r2SCAN gives an O vacancy with added 2 F near the interface of amorphous HfO2 on amorphous InGaZnO4 (5.7 Å into the amorphous HfO2 from interface 1) (remark: one site in one model; a lower structure may be missing; not checked against measurements) a binding energy of 2 F relative to free atoms (positive = bound), with the Fermi level at midgap of amorphous InGaZnO4 of 7.08 eV and a total energy gain from adding 2 free F atoms, with the Fermi level at the bottom of the conduction band of amorphous InGaZnO4 of 8.59 eV.
HSE06 gives V_O with 2 added F near the a-La2O3/a-HfO2 interface (at a depth of 0.5 Å in amorphous HfO2 from interface 1) (remark: one site in one model; includes a wider rearrangement of the stack; its depth differs with its charge; not checked against measurements) a −ΔE for the capture of 2 free F atoms, with q = +1 before and after capture of 9.80 eV.